Computed values

Within LAK on r2SCAN geometries, Zn2SnO4 (P4122) with Ce on 6.25% of the Zn sites (1.5×10²¹ cm⁻³) (periodic array of neutral dopants, site beside 4 O, at the undoped r2SCAN lattice, site symmetry 2, no spin-orbit coupling) (remark: not checked against measurements) is found to have a mean energy of the minority-spin Ce f level in the conduction band (above the valence band edge) of 5.35 eV, a bottom of the minority-spin Ce f level in the conduction band (above the valence band edge) of 5.06 eV, a top of the minority-spin Ce f level in the conduction band (above the valence band edge) of 5.59 eV, a filling of the minority-spin Ce f level in the conduction band of 0.0 % and a share on Ce of the minority-spin Ce f level in the conduction band of 84 %.